Simulation summary

r2SCAN+rVV10 with independent particles and HSE06's gap, where absorption reaches 1 per μm gives Mn2ZnAl6Sb6Te3 in R3 (gap: HSE06, wavelength: 248, thickness: 500) (remark: by direct transitions alone, 0.30 eV above the indirect gap) a photon energy at which the absorption coefficient reaches 1 μm⁻¹ of 2.28 eV. r²SCAN gives MgZrN2 in R-3m (temperature: 300) a r2SCAN BTE lattice thermal conductivity along c at room temperature of 10.53 W m⁻¹ K⁻¹ and a lattice thermal conductivity enhancement on isotopic purification at room temperature (r2SCAN) of 3.3 %. r²SCAN gives Cs2BaSb in F-43m a volume of 43.3 Å³ per atom. r2SCAN+U gives the (001) surface of Mg5V6O10F2 in P4/mmm (remark: may be polar) a surface energy per unit area of 0.78 J m⁻². r²SCAN predicts that the (10-1) surface of gadolinium disilicate (Gd2Si2O7) in P2_1/c has an ionisation energy of 7.22 eV. r²SCAN predicts that Fe3Pt in Pm-3n has a calculated bandgap of 0.00 eV. r2SCAN+rVV10 gives AgInSe2 in Cmmm an E_form of -0.44 eV/atom. In the lab, AgInSe2 (I-42d) shows a formation enthalpy of -241.8 kJ/mol. r²SCAN predicts that Fe2CoAs2P4 in P2_1/c (gap: HSE06, wavelength: 248, thickness: 500) has a calculated Kane energy E_P of the lowest direct interband transition of 0.00 eV.